DFT (PBE) gives ordered W0.5Mo0.5 [Cmmm, No. 65] (+1% isotropic strain within the (010) plane) a longest W–neighbour distance in the first coordination sphere of 2.776 angstrom and an ε⊥ (normal to the (010) plane) of -0.894 %.